DFT results

When a shorted capacitor of polar (Pca21) Hf0.5Zr0.5O2 (001) between O-ended RuO2(100) electrodes (8 cation planes thick, ordered alloy, rutile RuO2 strained to fit the film, abrupt single-domain model, polarization counted from cubic fluorite, with 1/2 O removed and 1/2 N added for each outermost cation at its top interface, polarized away from the top interface, planes counted from the interface that the polarization points away from) is calculated with r²SCAN+rVV10 (remark: not checked against measurements; an electrode reconstructed), the cation–anion polar displacement along the film normal in cation plane 2 is 0.22 Å, the cation–anion polar displacement along the film normal in cation plane 3 is 0.24 Å, the cation–anion polar displacement along the film normal in cation plane 4 is 0.24 Å, the cation–anion polar displacement along the film normal in cation plane 5 is 0.24 Å, the cation–anion polar displacement along the film normal in cation plane 6 is 0.24 Å and the cation–anion polar displacement along the film normal in cation plane 7 is 0.23 Å.